(10-10) AlIBr₂ surface [No. 151] by DFT (r2SCAN) (remark: perhaps lowered by a distortion) => surface energy γ 0.11 J m⁻²